| Compound | Symmetry | Case | Theory | Remark | Result |
|---|---|---|---|---|---|
| diamond cubic Si | Fd-3m | substitutional Zr (ZrSi) | DD-RSH-CAM | a charge may not be stable | highest stable defect charge state 2 e |
| interstitial O at the asymmetric 70° grain boundary (10 -6 -4 1)/(8 -6 -2 -9) in hcp Ru | - | site ranked 3 of 137 from the most stable by a learned potential, 0.99 solute atoms per nm² | LAK + Landauer transport | the same calculation in r2SCAN missed its lab check on pure metals' clean boundaries | solute-induced increase in specific grain boundary resistance 0.013 fΩ m²; areal resistance 0.779 fΩ m²; ⟨R⟩ for electrons impinging from the (10 -6 -4 1) grain 52.3 %; ⟨R⟩ for electrons impinging from the (8 -6 -2 -9) grain 58.0 %; area-normalized Landauer conductance 0.7084 ×10¹⁵ S/m² |
| amorphous In-Zn-O with In:Zn = 1:1 | - | O atom (bonded to 2 In and 2 Zn; to 1 In and 2 Zn without the defect; 2.69 Å from the defect) at interstitial H (charge -1; as H on metal; nearest metals In at 1.8 Å, Zn at 2.3 Å, Zn at 2.7 Å, Zn at 2.9 Å and Zn at 3.0 Å) | HSE06 on r2SCAN geometries | such values missed their lab check; a learned potential made the glass; usually not the lowest form at this charge; includes a lasting rearrangement of the glass; the sign means little, as η is near 1 | ¹⁷O QCC (C_Q) -2.31 MHz |
| the gas-phase ion-pair formation e⁻ + Cu(OEt) → Cu⁻ + OEt⁺ (rearranged) + e⁻ | - | - | PBE0-D3(BJ)//ωB97X-D3(BJ) | not checked against measurements | 0 K thermochemical threshold energy 7.57 eV |
| AlN in the NaCl (B1) structure containing 4.17% lithium and 8.33% titanium on the metal sites | - | stress-free, Al42Ti4Li2N48 SQS supercell, one configuration | r2SCAN meta-GGA | the same calculation in HSE06 missed its lab check | calculated VBM–CBM gap (counting any defect levels) 1.4 eV |
| gas-phase DEA reaction e⁻ + SeI → Se + I⁻ | - | - | PBE0-D3(BJ)//ωB97X-D3(BJ) | not checked against measurements | 0 K thermochemical threshold energy -0.84 eV |
| gas-phase reaction ZnCl(OMe) → ZnCl + OMe | - | - | r2SCAN-D4//PBE0-D3(BJ) | not checked against measurements | bond dissociation enthalpy at 298 K 317.7 kJ/mol |
| gas-phase reaction ZrCl3(NEt2) → ZrCl3 + NEt2 | - | - | a collision-limit estimate on r2SCAN-D4//PBE0-D3(BJ) | not checked against measurements | log10 of the upper-bound first-order rate constant (s⁻¹) in the high-pressure limit at 200 °C -20.3; log10 of the upper-bound first-order rate constant (s⁻¹) in the high-pressure limit at 300 °C -13.4; log10 of the upper-bound first-order rate constant (s⁻¹) in the high-pressure limit at 400 °C -8.5 |
| glassy Al3O3N | - | reaction Al-N + H2O → Al-OH + H-N of one molecule with one Al-N bond, at one bond of length 1.87 Å chosen for a low saddle-point energy, nearest neighbours 3 O and 1 N for the attacked Al and 4 Al for the leaving N (at 87°, 116° and 129° relative to the bond) | PBE0-D3(BJ) on r2SCAN+rVV10 geometries | barely checked against measurements; a learned potential made the glass; other bonds change too; probably about 0.2 eV too low, to judge by coupled cluster on molecules; the search is unsure in glasses with a metal; the attacked bond doesn't fully break | ETS (vs. free gas + empty glass) 0.35 eV |
| non-crystalline InGaZnO4 | - | Zn atom (bonded to 4 O; 3.88 Å from the defect) at an O vacancy (charge 0; the missing O was bonded to 1 Ga and 2 Zn; nearest metals Ga at 1.5 Å, Zn at 1.5 Å, Zn at 2.2 Å, Ga at 3.2 Å and Ga at 3.6 Å) | r2SCAN meta-GGA | not checked against measurements; a learned potential made the glass; with the core hole its sign may differ | Zn 1s binding energy shift in the initial-state approximation, relative to the Zn mean in the pristine film -0.11 eV; initial-state Zn 1s core-level binding energy shift relative to the same atom in the defect-free structure -0.06 eV |
| hydroxylated α-Al2O3(0001), with 15.3 bridging OH per nm² | - | reaction O-H* + GaMe3 → O-GaMe2* + CH4 (first ligand exchange), 1.37 nm² cell | r2SCAN+rVV10 | - | Bader charge of the reacting Ga atom at the transition state 1.50 e; Bader charge of the reacting C atom at the transition state -0.49 e |
| gaseous IrH2Cl2 | - | name: dichlorodihydridoiridium | ωB97X-D3(BJ) | - | net atomic charge of iridium in the Hirshfeld scheme 0.28 e; per-atom H Hirshfeld charge 0.04 e; per-atom Cl Hirshfeld charge -0.18 e; unpaired spin population on iridium from Hirshfeld analysis 0.69; Hirshfeld Nα − Nβ for each H atom -0.01; Hirshfeld Nα − Nβ for each Cl atom 0.16 |